DFT results

Within r²SCAN+rVV10, aminated monoclinic HfO2(001), with 3.8 bridging NH2 and 3.8 bridging OH per nm², after replacing 3.8 NH2 per nm² by Br (1.05 nm² surface cell) (remark: from a provisional projection; the starting surface has a lower form) is found to have an ICOHP_avg,before of retained Hf–O back bonds for surface Hf that ends up bonded to 1 added Br of -5.11 eV and a mean ICOHP of remaining hafnium–oxygen back bonds after the modification at surface Hf attached to 1 added Br of -4.91 eV. initially bare amorphous InGaZnO4, after adsorbing 6.9 H per nm² (1.16 nm² cell) was studied in r²SCAN+rVV10 (remark: a rebuilt layer, which a real surface needn't reach; from a provisional projection; one patch of a glass that a learned potential made), where its ICOHP_avg,before of retained Ga–O back bonds for surface Ga that ends up bonded to 1 added H equals -5.53 eV and its mean ICOHP of remaining gallium–oxygen back bonds after the modification at surface Ga attached to 1 added H equals -5.55 eV. HBr-adsorbed α-quartz SiO2(0001) (7.0 molecules/nm², initially bare with Si–O–Si termination) (1.44 nm² surface cell) was studied in r²SCAN+rVV10 (remark: a rebuilt layer, which a real surface needn't reach; from a provisional projection), where its ICOHP_avg,before of retained Si–O back bonds for surface Si that ends up bonded to 1 added Br equals -9.15 eV and its mean ICOHP of remaining silicon–oxygen back bonds after the modification at surface Si attached to 1 added Br equals -8.84 eV. initially bare α-Al2O3(0001), after adsorbing 7.3 HBr per nm² (1.37 nm² cell) was studied in r²SCAN+rVV10 (remark: a rebuilt layer, which a real surface needn't reach; from a provisional projection), where its ICOHP_avg,before of retained Al–O back bonds for surface Al that ends up bonded to 1 added Br equals -6.94 eV and its mean ICOHP of remaining aluminum–oxygen back bonds after the modification at surface Al attached to 1 added Br equals -5.75 eV. Within r²SCAN+rVV10, TiO2 (anatase) (101) surface, clean before treatment, with O loss of 2.6 atoms/nm² compensated by 2 Cl per lost O (1.16 nm² surface cell) (remark: from a provisional projection) is found to have an ICOHP_avg,before of retained Ti–O back bonds for surface Ti that ends up bonded to 1 added Cl of -4.33 eV and a mean ICOHP of remaining titanium–oxygen back bonds after the modification at surface Ti attached to 1 added Cl of -4.37 eV.